Formula; Case; Theory; Remark; Lowest segregation energy, referenced to a substitutional site in bulk Ru (negative values favour segregation) [eV]
molybdenum at the (10-13)[1-210] symmetric tilt grain boundary in hcp ruthenium; one solute atom per 0.67 nm²; DFT (PBEsol); the same calculation in r2SCAN missed its lab check; -0.28